Sr$_{5}$B$_{2}$C$_{4}$ in P4/m by r2SCAN+rVV10 => shear elastic modulus 14 GPa, elastic modulus 39 GPa
Nb$_{6}$MnPd in Pm-3 by r2SCAN => shear elastic modulus 78 GPa, elastic modulus 203 GPa
Mg$_{4}$VO$_{5}$ in R-3m by r2SCAN => shear elastic modulus 129 GPa, elastic modulus 310 GPa
TiAlSi$_{2}$C$_{3}$N in P3m1 by r2SCAN => shear elastic modulus 163 GPa, elastic modulus 394 GPa
CoIrBe$_{2}$ in Fm-3m by r2SCAN => shear elastic modulus 114 GPa, elastic modulus 289 GPa
Ba$_{4}$Mn$_{6}$BiSbAs$_{6}$ in P4mm by r2SCAN => shear elastic modulus 24 GPa, elastic modulus 61 GPa
Zr2TaFe6 in P-3m1 by r2SCAN => shear elastic modulus 93 GPa, elastic modulus 231 GPa
Ta$_{6}$Mo$_{12}$Ga$_{5}$AlB$_{24}$ in Pmmm by r2SCAN => shear elastic modulus 124.7 GPa, elastic modulus 324 GPa
Mn$_{2}$Fe$_{2}$GaGe in P3m1 by r2SCAN => shear elastic modulus 71 GPa, elastic modulus 174 GPa
MnNi$_{4}$Be$_{2}$Ga in P4/nmm by r2SCAN => shear elastic modulus 88 GPa, elastic modulus 226 GPa
SmCuO$_{3}$ in Pnma by r2SCAN+U => shear elastic modulus 61 GPa, elastic modulus 159 GPa
MgCu2As2 in P-3m1 by r2SCAN+rVV10 => shear elastic modulus 26 GPa, elastic modulus 71 GPa
MnAs$_{2}$ in Pnnm by PBEsol => shear elastic modulus 99 GPa, elastic modulus 243 GPa
Zr$_{3}$N in Pnma by r2SCAN => shear elastic modulus 68 GPa, elastic modulus 174 GPa
Co$_{7}$Ge in Cmcm by r2SCAN => shear elastic modulus 51 GPa, elastic modulus 141 GPa
Sb$_{2}$B$_{3}$N$_{3}$Te$_{2}$S in P321 by r2SCAN+rVV10 => shear elastic modulus 30 GPa, elastic modulus 77 GPa